First-principles data

crystal & space group & case & method & result \\
\hline
elpasolite Cs2NaScF6 & #225 & self-localized electron & r²SCAN & energy gain upon self-trapping 1.62 eV; depth of the level below the bottom of the conduction band 3.35 eV; lattice deformation energy 1.73 eV \\
Ge0.943Pb0.057Te & #160 & random solid solution & r2SCAN+rVV10 & mean nearest-neighbor Ge–Te bond distance 3.03 Å; mean nearest-neighbor Pb–Te bond distance 3.18 Å \\